First-principles data

When BaSrCr2O6 (Fm-3m) (+3% biaxial strain in the (001) plane) is calculated with GGA-PBE, the magnetic moment is 0.00 Bohr magnetons per atom. Experimentally, unstrained ZrO2 (tetragonal, P42/nmc) has a band gap of 5.8 eV. We ran HSE06@PBE on ZrO2 (P4_2/nmc) (+1.5% uniaxial strain along [001]) and found that its calculated band gap Eg is 6.14 eV. In the lab, unstrained LaLuO3 (perovskite, Pnma) shows an optical gap of 5.6 eV. We ran HSE on LaLuO3 (P6_3/mmc) (on the lattice of YLuO3) and found that its calculated band gap Eg is 5.11 eV. We ran r²SCAN on ZrTiSi2 (Pmmm) (at 4 GPa) and found that its atomic volume is 15.7 A^3/atom. When Mo4S4SeTe3 (Pm) is calculated with HSE, the calculated band gap Eg is 1.27 eV. When Hf2ZrNbO8 (P-4m2) (+0.75% uniaxial strain along [110]) is calculated with GGA-PBE (remark: doubtful: the average over energy may be far from the value at the Fermi level itself, and can even change the other way), the mean density of states in a window of roughly ±0.4 eV centred on EF is 0.261 states/eV per atom. When Pb2ScNbO6 (Pmm2) is calculated with DFT-LDA, the heat of formation is -2.62 eV per atom. We ran HSE on TiSnS3Se (P3m1) (remark: doubtful: the step to a band edge, which was taken from another method's bands, may not hold here) and found that its calculated minimum vertical band gap is 0.786 eV. We ran GGA-PBE on a sheet of CuCl2 (-1.5% uniaxial strain in its plane, at right angles to a shortest lattice vector) and found that its b-axis lattice constant is 7.560 Å, its average nearest-neighbor distance is 2.278 Å, its out-of-plane distance between the outermost atoms is 2.772 Å, its shortest Cu nearest-neighbour distance is 2.278 Å, its d_max from Cu to its first coordination shell is 2.278 Å and its in-plane transverse strain is 0.043 %. We ran PBE+D3(BJ) on VSn2NbTe8 (P2/m) and found that its magnetic moment is 0.15 Bohr magnetons per atom. We ran GGA-PBE on CsInCl2 (Cmcm) (+3% shear strain between [100] and [001]) and found that its average nearest-neighbor distance is 3.171 Å, its shortest Cl nearest-neighbour distance is 3.009 Å and its d_max from Cl to its first coordination shell is 3.565 Å. We ran GGA-PBEsol on Sr2HfTiO6 (Pmm2) (-3% biaxial strain in the (001) plane) and found that its electron effective mass is 0.79 m_0.